Simulation summary

Calculations on the etch step (*Si)3Si(CH3) + HF(g) + HF(g) → (*Si)2SiF(CH3) + *SiH + HF(g) (HF breaking the Si-Si back bond, with a second HF as the proton's relay) on CH₃/Si(111) at 1 ML coverage (one CH₃ on every topmost Si) (1.15 nm² cell) with RPBE//r²SCAN+rVV10 (remark: not checked against measurements) yield a pre-reaction coadsorption energy of the two molecules (negative values indicate binding) of -0.15 eV, a relative energy of the separated products (separated reactants = 0) of 0.78 eV, a net energy change from separated reactants to separated products at the best site located of 0.71 eV and a reaction energy from separated reactants to adsorbed products of 0.74 eV.
With HSE06-D3(BJ)//r²SCAN+rVV10, we obtain for the etch step (*N)2(*NH)SiF + HF(g) + HF(g) → (*N)(*NH)SiF2 + *NH + HF(g) (HF breaking the Si-N back bond (to *N), with a second HF as the proton's relay) on OH/NH-terminated β-Si₃N₄(0001) (6.0 OH/nm², 6.0 NH/nm²) (1.50 nm² cell) (remark: not checked against measurements; the surface is metastable, as it has a lower form) a pre-reaction coadsorption energy of the two molecules (negative values indicate binding) of -0.85 eV, a relative energy of the separated products (separated reactants = 0) of 0.07 eV, a net energy change from separated reactants to separated products at the best site located of -0.10 eV and a reaction energy from separated reactants to adsorbed products of -0.16 eV.
With ωB97M-V//r²SCAN+rVV10, we obtain for the reaction O-HfCl3* + H2O + H2O → O-HfCl2(OH)* + HCl + H2O (co-reactant's ligand exchange; following O-H* + HfCl4 → O-HfCl3* + HCl; the grafted Hf is bonded to one O and one OH of the surface) on silanol-terminated SiO₂(101) in the α-cristobalite structure, αOH = 4.9 OH/nm² (single silanols only) (1.63 nm² cell) (remark: not checked against measurements) a joint adsorption energy of the two molecules in the pre-reaction state, bound if negative of -1.82 eV, a reaction energy after desorption of the gaseous product, relative to the separated reactants of 0.24 eV, a reaction energy from separated reactants to adsorbed products, before desorption of -0.43 eV and a total desorption energy for the two gaseous byproducts of 0.67 eV.
Calculations on the etch step (*Ge)2(*GeH)Ge(SH) + HF(g) + HF(g) → (*Ge)2(*GeH)GeF + HF(g) + H2S(g) (HF replacing SH, with a second HF as the proton's relay) on SH,H-co-terminated Ge(100)-(2×1), one SH and one H per dimer, with same-side placement of every SH in the row (at a site where one Ge atom starts bonded to S at 2.26, Ge at 2.45, Ge at 2.46, Ge at 2.50 Å, 1.28 nm² cell) with r²SCAN+rVV10 (remark: not checked against measurements) yield a ΔEco-ads of the two molecules prior to reaction (negative means binding) of -0.91 eV, a ΔEr from isolated reactants to desorbed products of 0.12 eV, a reaction energy from the separated reactants to the adsorbed products, before desorption of -0.63 eV and a ΔE_des for both gaseous products of 0.76 eV.
Calculations on the etch step *AlF + *N + HF(g) + H2O(g) → *AlF-F + *N-H + H2O(g) (HF splitting its H-F bond over AlF and N, with H2O as the proton's relay) on AlN(0001), with three F for every four top Al atoms (at a site with one N that starts bonded to Al at 1.91, Al at 1.93, Al at 1.94 and Al at 1.95 Å, 1.00 nm² cell) with r²SCAN+rVV10 (remark: not checked against measurements; the polar slab has an unscreened field) yield a pre-reaction coadsorption energy of the two molecules (negative values indicate binding) of -3.99 eV.
Calculations on the etch step (*Si)2GeF2 + HF(g) + H2O(g) → (*Si)GeF3 + *SiH + H2O(g) (HF breaking the Ge-Si back bond, with H2O as the proton's relay; once the site has reacted with 1 HF) on Si0.5Ge0.5(100)-(2×1), with one H on each dimer atom (at a site where one Ge atom starts bonded to F at 1.74, F at 1.76, Si at 2.39, Si at 2.39 Å, 1.22 nm² cell) with rev-vdW-DF2//r²SCAN+rVV10 (remark: not checked against measurements; one random arrangement of the alloy) yield a ΔEco-ads of the two molecules prior to reaction (negative means binding) of -0.91 eV, a ΔEr from isolated reactants to desorbed products of 0.10 eV, a minimum ΔE_rxn over the sites sampled (separated reactants → separated products) of -0.21 eV and a reaction energy from the separated reactants to the adsorbed products, before desorption of -0.27 eV.